one-shot HSE06 on r2SCAN+rVV10 orbitals and geometries run on (11-20) slab in vacuum with 10 cation layers cleaved from bulk wurtzite ZnO (space group P6_3mc), in-plane lattice relaxed, with areas as cut, bare (remark: not checked against measurements; the k-mesh can miss a band edge) finished: ionisation energy (mean of both faces) = 7.31 eV, electron affinity (mean of both faces) = 4.54 eV, calculated band gap (counting any surface states) = 2.77 eV
HSE06 on r2SCAN+rVV10 geometries run on free-standing (001) slab of polar orthorhombic (Pca21) HfO2 with 6 cation layers, polar axis c, with 1 × (F⁻ added on the positive face and O replaced by F on the negative face) per 26 Å² cell (remark: this method missed its lab check; the k-mesh can miss a band edge) finished: ionisation energy (from the bulk band edge, polarization's positive face) = 7.54 eV, ionisation energy (from the bulk band edge, polarization's negative face) = 8.47 eV
r2SCAN+rVV10 run on substrate-free ZrO2 film 8 cation layers thick, cut parallel to the (-101) plane of the monoclinic P21/c crystal, with 3 NH3 taken up on each face per 35 Å² cell (remark: the same calculation in HSE06 missed its lab check; some molecules are loosely bound and turn easily; sensitive to the arrangement of H; the k-mesh can miss a band edge) finished: ionisation energy (from the bulk band edge, face with the higher vacuum level) = 4.86 eV, ionisation energy (from the bulk band edge, face with the lower vacuum level) = 4.39 eV
HSE06 on r2SCAN+rVV10 geometries run on t-Hf0.5Zr0.5O2 (112) slab in vacuum (P42/nmc, 8 cation layers), indexed on a 3.6 × 3.6 × 5.2 Å cell, Hf and Zr in alternate planes, in-plane lattice relaxed, with areas as cut, bare (remark: not checked against measurements; the film left that phase as it relaxed, and what it became depends on the search; the k-mesh can miss a band edge) finished: ionisation energy (mean of both faces) = 6.62 eV, electron affinity (mean of both faces) = 1.46 eV, calculated band gap (counting any surface states) = 5.15 eV
r2SCAN+rVV10 run on unsupported (101) thin film of I41/amd anatase TiO2 with a thickness of 4 metal-atom layers, 2×1 cell, with 2 HCl taken up on each face per 39 Å² cell (remark: the same calculation in HSE06 missed its lab check; sensitive to the arrangement of H; the k-mesh can miss a band edge) finished: ionisation energy (from the bulk band edge, mean of both faces) = 8.45 eV